DFT results

crystal & case & functional & remark & ΔE (ΔH under pressure) vs. AbA BcB stacking [meV per unit cell] \\
\hline
parallel bilayer of H-MoTe2 in AbA AbA stacking & under a normal load of 8 GPa, stacking sequence read from the bottom, uppercase = anion & HSE06-D3(BJ) on r²SCAN+rVV10 geometries & not checked against measurements; sensitive to the layer spacing, which this method didn't relax & 608.69 \\
stack of two identically oriented WSe2 monolayers with an interlayer registry halfway between AbA BcB and AbA CaC & under a normal load of 1 GPa, stacking sequence read from the bottom, uppercase = anion & HSE06-D3(BJ) on r²SCAN+rVV10 geometries & not checked against measurements; sensitive to the layer spacing, which this method didn't relax & 36.41 \\